First-principles data

[r²SCAN+rVV10] CuIn2PSe2 in I-4m2, at 600 K: cubic-to-harmonic force ratio in percent at classical thermal displacements = 29, four-phonon share of heat-carrying phonon scattering in per cent = 35, wave-like tunneling share of κL in percent = 4
[r²SCAN+rVV10] ordered BaSe0.25S0.75 in Cmmm, no. 65, at 300 K: cubic-to-harmonic force ratio in percent at classical thermal displacements = 19, four-phonon share of heat-carrying phonon scattering in per cent = 8, wave-like tunneling share of κL in percent = 3